Simulation summary

formula; symmetry; method; bandgap difference (lowest direct − fundamental, DD-r2SCANH) [eV]
HfGeO4; I41/amd; DD-r²SCANH with spin-orbit coupling; 0.00
Al2SiO5; Pnnm, No. 58; DD-r²SCANH; 0.00
sodium indate; R-3m, No. 166; DD-r²SCANH with spin-orbit coupling; 0.09
Al3Ga5SiO14; Cm, No. 8; DD-r²SCANH with spin-orbit coupling; 0.05
ordered Mg0.25Zn0.75O; P63mc, No. 186; DD-r²SCANH with spin-orbit coupling; 0.00
Sb8O9; R3m, No. 160; DD-r²SCANH with spin-orbit coupling; 0.25
SnThCsP3; Cmcm, No. 63; DD-r²SCANH with spin-orbit coupling; 0.00
Ge2S3; P-31m; DD-r²SCANH with spin-orbit coupling; 0.00
Cs2GaTaSe3S2; C2; DD-r²SCANH with spin-orbit coupling; 0.00
ZrLu2CaS6; C2/m, No. 12; DD-r²SCANH with spin-orbit coupling; 0.50
Ga2SbAs; I-42d; DD-r²SCANH with spin-orbit coupling; 0.00
InCrNbO7; R-3; DD-r²SCANH with spin-orbit coupling; 0.01
Al4Ga2AuCu5O12; P2/m, No. 10; DD-r²SCANH with spin-orbit coupling; 0.00
Zn3Si5C2N6; I-43m, No. 217; DD-r²SCANH with spin-orbit coupling; 0.00
Al3MgC2N; P63/mmc, No. 194; DD-r²SCANH; 0.29
NaKTe; Pnma, No. 62; DD-r²SCANH with spin-orbit coupling; 0.00